Computed values

At the DFT (LDA) level, the (11-20) facet of YLaSeS (R3m, rhombohedral) (4.0 Å film) shows a calculated energy band gap of 0.00 eV. According to DFT (LDA), Bi2PdRuHf2 (I-42d, tetragonal) (remark: doubtful: it includes the strain energy of another functional's geometry) has an E_f of -0.43 eV atom⁻¹. According to GW (G₀W₀@HSE06), Ca4Mg4SiGe3 (I4mm) has a calculated energy band gap of 0.63 eV. At the DFT-HSE06 level, the neutral point defect V_Au (site 2 of 4) in Au9MnMg2 (P4/mmm, tetragonal) (24-atom cell, from the pure elements) (remark: doubtful: it includes the strain energy of another functional's geometry) shows an E_f of 0.64 eV.